{"formula": "Y2ThGe4Si8O4(10-11) slab", "sg": "No. 166", "xc": "r2SCAN", "remark": "perhaps lowered by a distortion", "surface energy [J/m²]": 1.4}
{"formula": "Ag2HgSiSe3S(010) slab", "sg": "No. 8", "xc": "r2SCAN+rVV10", "surface energy [J/m²]": 0.5}
{"formula": "Hf2TiPt2AuZn3(010) slab", "sg": "No. 63", "xc": "PBEsol", "surface energy [J/m²]": 1.7}
{"formula": "Li6Cu2ZnGe3(010) slab", "sg": "No. 44", "xc": "r2SCAN+rVV10", "surface energy [J/m²]": 1.1}
{"formula": "ScGaNb2O8(010) slab", "sg": "No. 8", "xc": "r2SCAN", "surface energy [J/m²]": 0.9}
{"formula": "LiLu2O2(BO3)", "sg": "No. 55", "case": "(001) slab", "xc": "r2SCAN", "surface energy [J/m²]": 1.1}
{"formula": "Ni3Ge", "sg": "Pmmn", "case": "(211) surface, no spin", "xc": "r2SCAN", "surface energy [J/m²]": 1.9}
{"formula": "Bi4Pt4O13(110) slab", "sg": "No. 216", "xc": "r2SCAN", "surface energy [J/m²]": 0.9}